DFT results

Crystal & System & Theory & Remark & Stable defect charge at E$_F$ − E$_V$ = 0, with E$_V$ that of Al$_{0.25}$Ga$_{0.75}$N [e] & Lowest-energy charge state with the Fermi level at the Al$_{0.25}$Ga$_{0.75}$N CBM [e] \\
\hline
an O vacancy near the interface of Al2O3 on Al0.25Ga0.75N(0001) & 1.1 Å into the amorphous Al2O3 from interface 1, the Ga face, (0001), of Al0.25Ga0.75N against Al2O3, at a site bonded to 2 Al + 1 Ga & HSE06 & one site in one model; shallow levels aren't counted; a lower structure may be missing & 2 & 0.00 \\
an N vacancy near the interface of Si3N4 on the polar faces of Al0.25Ga0.75N & 3.7 Å into the amorphous Si3N4 from interface 2, the N face, (000-1), of Al0.25Ga0.75N against Si3N4, at a site bonded to 3 Si & r²SCAN & one site in one model; shallow levels aren't counted; includes a wider rearrangement of the stack; the carrier is trapped on other atoms nearby; the defect moves or rebonds away from this site & 3 & -1 \\